First-principles data

Within r2SCAN+U, MnSnF4 (P-1) is found to have a dE_g/dP of -202 meV/GPa, a calculated ∂E_g/∂(ln V) of 4.75 eV, a calculated dE_g^dir/d ln V of 5.36 eV, a normalized volume derivative of the magnetic moment, (V/M)(dM/dV) of 0.03 and a bulk modulus of elasticity of 23.5 GPa.
Within r2SCAN+rVV10, C14H14CdCl2N2O4 (P-1) is found to have a dE_g/dP of -139 meV/GPa, a calculated ∂E_g/∂(ln V) of 1.94 eV, a calculated dE_g^dir/d ln V of 1.52 eV and a bulk modulus of elasticity of 13.9 GPa.
Within r2SCAN+rVV10, KSb (P21/c) is found to have a dE_g/dP of 63.7 meV/GPa, a calculated ∂E_g/∂(ln V) of -1.14 eV, a calculated dE_g^dir/d ln V of -1.20 eV and a bulk modulus of elasticity of 17.8 GPa.
SrLaAgSeS2 (Cmcm) was studied in r2SCAN+rVV10, where its dE_g/dP equals -1.4 meV/GPa, its calculated ∂E_g/∂(ln V) equals 0.06 eV, its calculated dE_g^dir/d ln V equals -0.83 eV and its bulk modulus of elasticity equals 45.1 GPa.
Ca3InN3 (Cmcm) was studied in r²SCAN, where its dE_g/dP equals 5.9 meV/GPa, its calculated ∂E_g/∂(ln V) equals -0.45 eV, its calculated dE_g^dir/d ln V equals -0.45 eV and its bulk modulus of elasticity equals 77.5 GPa.
CaLa3Ti4O12 (Pm) was studied in r2SCAN+U, where its dE_g/dP equals 0.5 meV/GPa, its calculated ∂E_g/∂(ln V) equals -0.09 eV, its calculated dE_g^dir/d ln V equals -0.24 eV, its normalized volume derivative of the magnetic moment, (V/M)(dM/dV) equals 0.55 and its bulk modulus of elasticity equals 177 GPa.
Within r²SCAN, Ba2Sr3CaMg2Si4O16 (Pm) is found to have a dE_g/dP of 61.4 meV/GPa, a calculated ∂E_g/∂(ln V) of -6.80 eV and a bulk modulus of elasticity of 111 GPa.
MnSb2F8 (C2/m) was studied in r2SCAN+U+rVV10, where its dE_g/dP equals -22.2 meV/GPa, its calculated ∂E_g/∂(ln V) equals 0.83 eV, its calculated dE_g^dir/d ln V equals 0.53 eV, its normalized volume derivative of the magnetic moment, (V/M)(dM/dV) equals 0.00 and its bulk modulus of elasticity equals 37.3 GPa.
Within r²SCAN, Na5GdMo4O16 (I41/a) is found to have a dE_g/dP of -3.4 meV/GPa, a calculated ∂E_g/∂(ln V) of 0.19 eV, a calculated dE_g^dir/d ln V of 0.19 eV, a normalized volume derivative of the magnetic moment, (V/M)(dM/dV) of 0.01 and a bulk modulus of elasticity of 55.1 GPa.
PbBiO(AsO4) (C2/m) was studied in r²SCAN, where its dE_g/dP equals 19.1 meV/GPa, its calculated ∂E_g/∂(ln V) equals -1.30 eV, its calculated dE_g^dir/d ln V equals -2.10 eV and its bulk modulus of elasticity equals 67.8 GPa.
Cs2HgSe2 (Pbam) was studied in r2SCAN+rVV10, where its dE_g/dP equals 56.4 meV/GPa, its calculated ∂E_g/∂(ln V) equals -0.89 eV, its calculated dE_g^dir/d ln V equals -1.07 eV and its bulk modulus of elasticity equals 15.8 GPa.
NaCu3F7 (C2/c) was studied in r²SCAN, where its dE_g/dP equals -15.8 meV/GPa, its calculated ∂E_g/∂(ln V) equals 1.04 eV, its calculated dE_g^dir/d ln V equals 1.01 eV, its normalized volume derivative of the magnetic moment, (V/M)(dM/dV) equals 0.03 and its bulk modulus of elasticity equals 66.1 GPa.